Task: estimate the GGA-PBEsol result for hexagonal YCd3Si2 (space group P6/mmm, No. 191).
Answer: density of electronic states g(E) within roughly 0.2 eV on either side of the Fermi level 0.446 states/eV per atom

Task: estimate the PW91 result for tetragonal FeCoB2 (space group I-4m2, No. 119) (+2% uniaxial strain along [100]).
Answer: density of electronic states g(E) within roughly 0.2 eV on either side of the Fermi level 0.558 states/eV per atom, degree of spin polarisation around EF -44.47 % and maximum local spin moment 1.549 Bohr magnetons

Task: estimate the rVV10 result for Hf2Ti2CN3 (space group R3m).
Answer: density of electronic states g(E) within roughly 0.2 eV on either side of the Fermi level 0.367 states/eV per atom

Task: estimate the GGA-PBE result for monoclinic LiAg5Ge2 (space group Pm, No. 6).
Answer: density of electronic states g(E) within roughly 0.2 eV on either side of the Fermi level 0.271 states/eV per atom

Task: estimate the GGA-PBEsol result for Pt4SiGe (space group P-6m2).
Answer: density of electronic states g(E) within roughly 0.2 eV on either side of the Fermi level 0.446 states/eV per atom

Task: estimate the GGA-PBE result for IrNiGe2 (space group P21/m).
Answer: density of electronic states g(E) within roughly 0.2 eV on either side of the Fermi level 0.271 states/eV per atom

Q: What does GGA-PBEsol give for K2PdF4 (space group I4/mmm)?
A: The density of electronic states g(E) within roughly 0.2 eV on either side of the Fermi level is 0.241 states/eV per atom.

Q: What does GGA-PBEsol give for tetragonal TiCo2Ni (space group P4/mmm, No. 123) (+0.8% biaxial strain in the (100) plane)?
A: The density of electronic states g(E) within roughly 0.2 eV on either side of the Fermi level is 0.917 states/eV per atom, the average band velocity magnitude at EF is 2.417 10⁵ m/s, the degree of spin polarisation around EF is -56.41 %, the maximum local spin moment is 0.917 Bohr magnetons, the strain energy Es is 0.990 meV atom⁻¹ and the average in-plane stress (tensile positive) is 2.108 GPa.

Q: What does r²SCAN give for tetragonal CuGaS2 (space group P4/mmm, No. 123)?
A: The density of electronic states g(E) within roughly 0.2 eV on either side of the Fermi level is 0.367 states/eV per atom and the average band velocity magnitude at EF is 6.888 10⁵ m/s.

Q: What does GGA-PBEsol give for RhAgCu2 (space group Pmm2)?
A: The density of electronic states g(E) within roughly 0.2 eV on either side of the Fermi level is 0.755 states/eV per atom and the average band velocity magnitude at EF is 3.736 10⁵ m/s.

Q: What does r²SCAN give for Sc2V2GeSi (space group P4mm) (+2% uniaxial strain along [100])?
A: The density of electronic states g(E) within roughly 0.2 eV on either side of the Fermi level is 0.558 states/eV per atom, the degree of spin polarisation around EF is 23.26 % and the maximum local spin moment is 0.257 Bohr magnetons.

Q: What does GGA-PBE give for TaNbO4 (space group Cmmm) (at 9 GPa)?
A: The density of electronic states g(E) within roughly 0.2 eV on either side of the Fermi level is 0.453 states/eV per atom.

Q: What does GGA-PBEsol give for cubic Pd3Li (space group Pm-3m, No. 221) (on the lattice of Pd3Sn)?
A: The density of electronic states g(E) within roughly 0.2 eV on either side of the Fermi level is 1.089 states/eV per atom and the average band velocity magnitude at EF is 2.842 10⁵ m/s.

Task: estimate the DFT-LDA result for hexagonal ZrSi (space group P63/mmc, No. 194) (remark: doubtful: the k-mesh, or the interpolation on it, may be too coarse).
Answer: density of electronic states g(E) within roughly 0.2 eV on either side of the Fermi level 0.361 states/eV per atom and average band velocity magnitude at EF 4.030 10⁵ m/s

Task: estimate the r²SCAN result for tetragonal Pt2CuTi (space group P4/mmm, No. 123) (at 16 GPa).
Answer: density of electronic states g(E) within roughly 0.2 eV on either side of the Fermi level 0.869 states/eV per atom and average band velocity magnitude at EF 2.752 10⁵ m/s

Q: What does rSCAN give for tetragonal Mn3Ag2Cu5 (space group P4/mmm, No. 123)?
A: The density of electronic states g(E) within roughly 0.2 eV on either side of the Fermi level is 0.411 states/eV per atom, the degree of spin polarisation around EF is -25.81 % and the maximum local spin moment is 3.794 Bohr magnetons.

Task: estimate the r2SCAN+rVV10 result for hexagonal TaP (space group P63/mmc, No. 194) (at 7.5 GPa).
Answer: density of electronic states g(E) within roughly 0.2 eV on either side of the Fermi level 0.325 states/eV per atom and average band velocity magnitude at EF 4.074 10⁵ m/s

Q: What does GGA-PBEsol give for tetragonal MnFe (space group P4/mmm, No. 123) (+0.8% uniaxial strain along [001]) (remark: doubtful)?
A: The density of electronic states g(E) within roughly 0.2 eV on either side of the Fermi level is 1.480 states/eV per atom, the average band velocity magnitude at EF is 3.289 10⁵ m/s, the strain energy Es is 0.557 meV atom⁻¹ and the uniaxial tensile stress (negative in compression) is 2.401 GPa.

Task: estimate the GGA-PBEsol result for orthorhombic InGaNSb (space group Pmm2, No. 25).
Answer: density of electronic states g(E) within roughly 0.2 eV on either side of the Fermi level 0.282 states/eV per atom and average band velocity magnitude at EF 7.526 10⁵ m/s

Q: What does PW91 give for post-perovskite CaIrO3 (-0.8% biaxial strain in the (001) plane)?
A: The density of electronic states g(E) within roughly 0.2 eV on either side of the Fermi level is 0.619 states/eV per atom.

Task: estimate the GGA-PBEsol result for tetragonal ZnSiAs2 (space group P4/mmm, No. 123).
Answer: density of electronic states g(E) within roughly 0.2 eV on either side of the Fermi level 0.440 states/eV per atom

Q: What does GGA-PBEsol give for orthorhombic Cu2MnSn (space group Cmcm, No. 63) (-2.25% biaxial strain in the (100) plane)?
A: The density of electronic states g(E) within roughly 0.2 eV on either side of the Fermi level is 0.498 states/eV per atom, the degree of spin polarisation around EF is -21.30 %, the maximum local spin moment is 3.136 Bohr magnetons, the strain energy Es is 9.305 meV atom⁻¹ and the average in-plane stress (tensile positive) is -4.264 GPa.
Experimentally, unstrained Cu2MnSn (Heusler, Fm-3m) has an ordered moment of 4.1 μB (for Mn).

Q: What does r²SCAN give for orthorhombic Ta2Ag (space group Cmmm, No. 65)?
A: The density of electronic states g(E) within roughly 0.2 eV on either side of the Fermi level is 0.833 states/eV per atom.

Q: What does LAK give for tetragonal Au3Se2 (space group P-421m, No. 113)?
A: The density of electronic states g(E) within roughly 0.2 eV on either side of the Fermi level is 0.758 states/eV per atom.